Simulation summary

We ran RPBE on the B11 TiAg (100) surface (P4/nmm, no. 129) (8.6 Å film) and found that its vacuum work function is 3.10 eV. When the (100) facet of monoclinic magnesium antimonide (MgSb2) (P21/m, no. 11) (9.1 Å film) is calculated with DFT (PBEsol), the vacuum work function is 4.38 eV. When the orthorhombic vanadium disilicide (001) surface (Fddd, no. 70) (10.4 Å film) is calculated with DFT (PBEsol), the vacuum work function is 4.25 eV. Measurements on VSi2 (P6222) find a work function of 3.2 eV (298 K). We ran WC on the (110) facet of cubic tantalum nickel silicide (TaNiSi) (F-43m, no. 216) (9.9 Å film) and found that its vacuum work function is 4.53 eV. We ran rev-vdW-DF2 on a 2D form of monoclinic molybdenum rhenium sulfide (MoReS4) (Pm, no. 6) (2 layers) and found that its vacuum work function is 4.62 eV. We ran vdW-DF on the (100) facet of tetragonal calcium palladium arsenide (CaPd2As2) (I4/mmm, no. 139) (8.6 Å film) and found that its vacuum work function is 4.00 eV. We ran DFT (PBE) on the orthorhombic scandium monogermanide (001) surface (Cmcm, no. 63) (16.8 Å film) and found that its vacuum work function is 3.66 eV. We ran DFT-LDA on the (11-20) surface of PdPtTe2 (R3m) (6.0 Å film) and found that its vacuum work function is 5.09 eV. When a (010)-oriented film of Nb-Mo compound NbMo (about 9 Å thick ({110} on the underlying cubic axes), with Ti for the outermost Mo) is calculated with DFT (PBE), the vacuum work function is 4.46 eV. We ran r2SCAN meta-GGA on the monoclinic Ni-In-Bi compound Ni3In2Bi2 (001) surface (C2/m, no. 12) (10.2 Å film) and found that its vacuum work function is 3.87 eV. When the orthorhombic Mn-Co-Pd-Ni compound MnCoPdNi (110) surface (Pmm2, no. 25) (8.5 Å film) is calculated with DFT (PBEsol), the vacuum work function is 4.85 eV. We ran PW91 on the (0001) surface of hcp Pd (P63/mmc) (4.6 Å film) and found that its vacuum work function is 5.19 eV. Experimentally, Pd (Fm-3m) has a work function of 4.99 eV (value at 0 K, vacuum thermionic emission).